Computed values

Formula	Space group	Method	Mean atomic volume [Å3/atom]
BaMg2Zn2	C2/m	MACE-MPA-0 (machine-learned potential)	27.3
V3PdN	Pm-3m	r²SCAN	12.0